DFT results

Crystal, Space group, Case, Functional, Result, measured
Ba₃NBi, "Pm3̄m, cubic", -, PBEsol, lattice constant a 5.494 Å, -
rutile TiO2, P42/mnm, "(110) surface, 12.9 Å film", LDA, surface energy 0.76 J/m², "TiO2 (rutile, P42/mnm): mean surface energy 2.2 J/m² (calorimetry)"
Ti₂CN, "R3̄m, rhombohedral", -, PBEsol, density of states within about 0.4 eV of the Fermi level 0.322 states/eV per atom, -
LiOs₂AgO₆, "R32, rhombohedral", -, PBEsol, density of states within about 0.4 eV of the Fermi level 0.570 states/eV per atom, -